DFT results

Ga2In2S3Se (space group Cm), nanosheet, 2 layers; SCAN (remark: doubtful); E_vac − E_CBM 4.41 eV
AlAu2 (space group Cmc21), (010) facet, 8.9 Å film; r2SCAN; electronic DOS in a window of about ±0.2 eV centered on the Fermi energy 0.377 states/eV per atom
CaRb2S4Zn2 (space group C2/m), (010) facet, 7.9 Å film; mBEEF (remark: doubtful: it includes the strain energy of another functional's geometry); specific surface energy 0.57 J m-2
SrIr2P2 (space group P32), Pt substituting for Ir (site 2 of 2), 1 in 18; HSE06; theoretical widest band gap in the vicinity of the Fermi level 0.396 eV; theoretical E_LUMO − E_HOMO 0.000 eV